freestanding Hf0.5Zr0.5O2 membrane with (111) faces and 2 cation layers, derived from the centrosymmetric Pbcn polymorph, hkl relative to a 4.9 Å × 5.7 Å × 5.2 Å cell, alternating Hf and Zr cation planes, unpassivated; r2SCAN+rVV10 (remark: this method missed its lab check; it may have no barrier to the lower form; only metastable); (d_1,2 − d_bulk)/d_bulk for cation planes numbered from the face with higher E_vac -2.0 %
rhombohedral AlLaO3, point defect Hf_Al; r2SCAN; number of unpaired electrons in the +1 charge state 0.0; number of unpaired electrons in the 0 charge state 1
GaAs, nearest-neighbor H_i–S_As pair, charge +1, spin 1/2, about C3v symmetry, nucleus: As with 4 Ga at 2.42 to 2.45 Å, 4.57 Å from the atom with the most spin, mean of 3 alike; PBEsol on HSE06 geometries (remark: this charge is never the stable one); ⁷⁵As nuclear quadrupole coupling constant 5.41 MHz; spin density integrated over the atom's Voronoi cell 0.042 electrons
ZnInGaO4 in R3m, Sn on Ga's site, ordered model, charge +1, no free-carrier scattering, 1e20 defects/cm³; HSE06 (partly with r2SCAN force constants) + T-matrix and Boltzmann transport (remark: the same calculation in r2SCAN missed its lab check on dopants that give free carriers; the defect's scattering is probably a little low; the real, disordered material conducts heat much less well); lattice thermal conductivity along the c axis at 300 K 17.2 W/(m·K)
Al3Ru2 in I4/mmm, vacancy-assisted Re migration, substituting for Ru, as a complex with a vacant Ru site; RPBE on r2SCAN geometries (remark: not checked against measurements); solute–vacancy binding energy (positive = attractive) 0.28 eV
polar orthorhombic (Pca21) HfO2 with Gd on 6.25% of the cation sites and compensating vacancies on 1.56% of the O sites, (001) film at +2% biaxial strain, one quasi-random Hf30Gd2O63 cell, uniform polarization reversal with the polar and spacer layers swapping roles; LDA (remark: the same calculation in r2SCAN+rVV10 missed its lab check; probably an upper bound; real films switch at far lower fields); forward intrinsic coercive field (maximum-slope estimate from the switching path) 28.4 MV/cm; intrinsic coercive field from the maximum slope of the switching path, backward 25.4 MV/cm
In-Ga-Zn oxide (amorphous, 3:2:1 metal atomic ratio), O atom (bonded to 2 In and 1 Ga; 3.60 Å from the defect) at an O vacancy holding one H (charge +1; as H on metal; the missing O was bonded to 1 In and 2 Ga; nearest metals Ga at 1.7 Å, Ga at 2.1 Å, In at 2.5 Å, Ga at 3.0 Å and Zn at 3.6 Å); r2SCAN (remark: not checked against measurements; a learned potential made the glass; without the cell's charged background, about 0.2 eV higher per unit of positive charge; with the core hole its sign may differ); O 1s XPS binding energy shift (initial-state approximation) referenced to the mean of all O sites in the defect-free film 0.04 eV; defect-induced initial-state shift in the O 1s binding energy of the same atom -0.02 eV
hydroxylated α-Al2O3(1-102) (4.1 terminal OH/nm², 4.1 bridging OH/nm²), band of the bend of OH bonded to three Al (the higher in wavenumber of 2 such; 4 modes per cell) at the reacting site before the step O-H* + HfCl4 → O-HfCl3* + HCl, computational cell 1.2 nm² in area; PBEsol (remark: such values missed their lab check in r2SCAN+rVV10); intensity-weighted band center in the harmonic approximation 1275 cm-1
the reaction CH3CH2OH* → CH3CHOH* + H* on Ru(0001) precovered with 2.9 PF3 per nm², 1.02 nm² cell; rev-vdW-DF2 (remark: not checked against measurements); reaction energy E_rxn, non-interacting separate adsorbates -0.10 eV
amorphous ternary oxide containing indium and zinc in a mole ratio of 1 to 3, O atom (neighbours Zn at 1.85 Å (which has 3 O), Zn at 1.89 Å (4 O), Zn at 1.89 Å (4 O); 3.74 Å from the defect) at an O vacancy (charge 0; the missing O was bonded to 1 In and 3 Zn; nearest metals Zn at 1.8 Å, Zn at 1.9 Å, In at 2.2 Å, Zn at 2.8 Å and Zn at 3.4 Å); HSE06 on r2SCAN geometries (remark: such values missed their lab check; a learned potential made the glass); ¹⁷O C_Q 3.57 MHz; EFG tensor asymmetry 0.69
aqueous cleavage of the Si-H bond of SiH2(NH2)-H (a cluster model of hydrogen-rich nitride or polysilazane) by HF, 3 extra explicit H2O, [etchant] = 1 M, associative pathway; DLPNO-CCSD(T)/CBS//B3LYP-D4 plus ωB97M-V/SMD solvation (remark: this method missed its lab check); relative free energy of the product complex (PC) at 25 °C, with the sum of the isolated reactants set to zero -127.7 kJ/mol
the reaction MoF6* → MoF5* + F* on Si-terminated tetragonal MoSi2(112) precovered with 14.5 F per nm², 1.24 nm² cell; harmonic transition-state theory on r2SCAN+rVV10//rev-vdW-DF2 (remark: the same calculation in rev-vdW-DF2 missed its lab check on clean surfaces' barriers; the layer has a lower arrangement that the search missed; the surface itself rearranges; counts from the reactant's rearranged layer; the top may be too high, as its layer is in a higher form than the reactant's; may include a further rebuilding of the surface; any barrier to entering the layer is left out; no saddle was found on the path); log10 of the reactive sticking probability at 300 °C, assuming no blocking by the layer 0.0
Ta2Si in I4/mcm, freestanding 0.49-nm-diameter nanowire oriented along the [001] direction, 6 atoms/cell, cell formula Ta4Si2; r2SCAN (remark: magnetic here, unlike the bulk, perhaps spuriously; another spin state competes); electronic DOS per atom at the Fermi energy (smearing applied, Fermi energy in the bandgap) 0.256 states/(eV atom)
Ti-for-Ni substitution at the (101) twin boundary of MnP-structure NiSi, 0.99 solute atoms/nm²; PBEsol (remark: not checked against measurements; a lower structure may exist); segregation energy relative to the equivalent site in bulk NiSi (negative if bound), most stable site -1.26 eV
Mg_2 cluster on the clean m-HfO2(-111) surface, best structure from the search, no reaction with the substrate; PBEsol (remark: the same calculation in r2SCAN+rVV10 missed its lab check); E_form per atom (vs. bulk metal) 0.83 eV; cluster binding energy per atom with respect to atoms in vacuum (> 0 if bound) 0.89 eV
T-phase (P42/nmc) HfO2 (101) film with 6 layers of metal ions and vacuum on both sides, indexed on a 3.6 × 3.6 × 5.2 Å cell, clean, co-doped with 1 Al for Hf and 1 F for O per 45 Å² cell in the outermost cation layer; r2SCAN+rVV10 (remark: not checked against measurements; the doped film is only metastable); dopant-induced mean bond-vector change of cation layer 1 (layers counted from the face near the dopants) 0.44 Å; dopant-induced mean bond-vector change of cation layer 2 (layers counted from the face near the dopants) 0.16 Å; dopant-induced mean bond-vector change of cation layer 3 (layers counted from the face near the dopants) 0.05 Å; dopant-induced mean bond-vector change of cation layer 4 (layers counted from the face near the dopants) 0.02 Å; dopant-induced mean bond-vector change of cation layer 5 (layers counted from the face near the dopants) 0.01 Å; dopant-induced mean bond-vector change of cation layer 6 (layers counted from the face near the dopants) 0.00 Å
α-quartz GeO2 in P3121, Y on Ge's site, net spin 1 μB at charge 0 and 0 μB at charge -1; DD-r2SCAN (remark: the same atoms are lower as another defect; one vibration describes it poorly; from an extrapolated curve; such barriers missed their lab check, and real ones can be far lower); classical hole-capture energy barrier from the crossing of the configuration-coordinate curves, initial charge -1 0.87 eV
gas-phase ligand exchange between AlH2(CH3) and SiH4 to form AlH3 and SiH3CH3; r2SCAN-D4//ωB97X-D3(BJ) (remark: not checked against measurements); enthalpy of the singlet transition state relative to the separated reactants at 298 K 75.2 kJ/mol
Cl–Si(100)(2×1) with one Si–Cl bond per dimer atom, C atom (in CH3; bonded to 3 H, and to Si of the surface) of reacted AlHMe2 (split into CH4AlCl (with Cl from the slab, on Cl) and CH3 (on Si)), areal coverage of 0.85 per square nanometer; r2SCAN ΔSCF on r2SCAN+rVV10 geometries (remark: not checked against measurements; other products may be lower); core-level C 1s binding-energy shift (relative to C bonded to 3 H and Al in gaseous AlHMe2) -0.64 eV; initial-state part of the C 1s shift (relative to C bonded to 3 H and Al in gaseous AlHMe2) 1.46 eV; final-state (screening) part of the C 1s shift (relative to C bonded to 3 H and Al in gaseous AlHMe2) -2.10 eV
m-ZrO2, nearest-neighbor Ta_Zr–Al_Zr pair, charge -1, spin 1/2, about C1 symmetry, nucleus: Al with 6 O at 1.86 to 2.12 Å, part of the defect, 3.77 Å from the atom with the most spin; HSE06 (remark: the isotropic part lacks core polarization); principal ²⁷Al hyperfine coupling of smallest magnitude 2.47 MHz; aluminum-27 A-tensor principal value ranked second by magnitude 2.51 MHz; largest-magnitude principal component of A(²⁷Al) 3.76 MHz
gas-phase ligand exchange between RuHCl3 and SiH4 to form RuH2Cl2 and SiH3Cl; ωB97X-D3(BJ) (remark: a ground state's spin is unsure); ΔS_r(T = 298 K, P = 1 bar) 27.4 J/(mol K); zero-point vibrational energy contribution to the heat of reaction 0.5 kJ/mol
β-Si3N4 in P63/m, point defect Ta_i, overall spin moment 3 μB when the defect charge is +2, 2 μB when it is +1; HSE06 (remark: such values missed their lab check); PL FWHM (0 K, electron capture, initial charge +2) 0.50 eV; luminescence band width at 0 K for capture of a hole by the defect with charge +1 0.55 eV
amorphous In-Ga oxide (In:Ga = 1:1), In atom (neighbours O at 2.08, 2.12, 2.16, 2.19 and 2.23 Å; nearest metal In at 3.23 Å; 3.54 Å from the defect) at an O vacancy (charge +2; the missing O was bonded to 3 In and 1 Ga; nearest metals In at 2.0 Å, In at 2.1 Å, Ga at 2.3 Å, In at 2.5 Å and Ga at 3.3 Å); LAK ΔSCF on r2SCAN geometries (remark: not checked against measurements; a learned potential made the glass; without the cell's charged background, about 0.2 eV higher per unit of positive charge); In 3d core-level binding energy shift relative to the In average in the defect-free film 0.56 eV
adsorbate-free Re(0001), reaction SiH2Cl2 → SiH2Cl* + Cl* (dissociative adsorption), slab model with a 1.05 nm² lateral cell; transition-state theory on RPBE//r2SCAN+rVV10 (remark: r2SCAN+rVV10 missed its lab check on barriers; a lower path may exist); lg(k/s⁻¹), adsorbed state → TS, at 100 °C 8.3; lg(k/s⁻¹), adsorbed state → TS, at 200 °C 9.3; lg(k/s⁻¹), adsorbed state → TS, at 300 °C 10.0; lg(k/s⁻¹), adsorbed state → TS, at 400 °C 10.5